Computed values

| Compound | System | Method | On-site force constant of Ta (softest direction) [eV/Å²] | On-site force constant of Ta (intermediate direction) [eV/Å²] | On-site force constant of Ta (stiffest direction) [eV/Å²] |
|---|---|---|---|---|---|
| aluminum nitride | tantalum interstitial (Ta_i), charge state +5 | HSE06 hybrid DFT | 35.4 | 35.4 | 40.9 |
| 4H-silicon carbide | substitutional tantalum impurity at the carbon site (Ta_C), 4H phase, k site of the C sublattice, net charge +1, with off-center relaxation of Ta | r2SCAN meta-GGA | 18.4 | 37.6 | 37.7 |